Calculated properties

* Sc2Zn2Zr (P4/mbm): r2SCAN total magnetic moment per atom 0.21 μ_B/atom